DFT results

H-terminated Ge(100)-(2×1), one H per surface dimer atom, reaction Ge-H* + SnCl4 → Ge-SnCl3* + HCl, in-plane cell area 1.28 nm² by HSE06-D3(BJ)//r2SCAN+rVV10 (remark: r2SCAN+rVV10 missed its lab check on barriers; an approximate top, which may be no true saddle) → surface reaction barrier starting from the adsorbed state 1.15 eV, transition-state energy relative to the separated reactants 0.51 eV